Computed values

| crystal | case | theory | remark | result |
|---|---|---|---|---|
| a free-standing (100) film of 6 cation layers cut from polar orthorhombic (Pca21) HfO2 | polar axis c, bare | r2SCAN on r2SCAN+rVV10 geometries | not checked against measurements; it may have no barrier to the lower form; only metastable | surface energy (mean of both faces) 1.70 J m⁻²; relative energy with the bulk monoclinic (P21/c) phase set to zero 508.9 meV per cation; absolute vacuum-level difference between the two surfaces 0.00 eV |
| a free-standing (11-20) film of 7 cation layers cut from hexagonal (P-3m1) La2O3 | indexed on a 3.9 × 3.9 × 6.1 Å cell, bare | r2SCAN+rVV10 | not checked against measurements | surface energy (mean of both faces) 1.31 J m⁻²; ΔE with bulk hexagonal (P-3m1) as reference 484.8 meV per cation; absolute vacuum-level difference between the two surfaces 0.01 eV |
| isolated slab with 8 metal-atom layers built from bulk P42/nmc Hf0.5Zr0.5O2 in the (001) orientation | 2 H2O adsorbed on each side of the slab per 26 Å² cell, Hf and Zr on alternating planes, indexed to a 3.6 × 3.6 × 5.2 Å bulk cell | r2SCAN+rVV10 | this method missed its lab check; it may have no barrier to the lower form; only metastable | surface energy (mean of both faces, relative to the crystal and free H2O at 0 K) 0.00 J m⁻²; ΔE_ads per H2O vs. the bare slab (exothermic if negative) -1.362 eV |
| 4-cation-layer free-standing (110) slab of α-PbO2-structured GeO2 (Pbcn) | Miller indices referred to a 4.3 × 5.3 × 4.8 Å cell, 2 HF adsorbed per 33 Å² surface cell on each side | r2SCAN on r2SCAN+rVV10 geometries | not checked against measurements | surface energy (mean of both faces, relative to the crystal and free HF at 0 K) -0.66 J m⁻²; total energy minus the energies of bulk rutile (P42/mnm) and isolated HF at 0 K -58.8 meV per cation; relative energy of the corresponding bulk phase (bulk rutile, P42/mnm, taken as zero) 108.8 meV per cation; ΔE_ads per HF vs. the bare slab (exothermic if negative) -2.140 eV |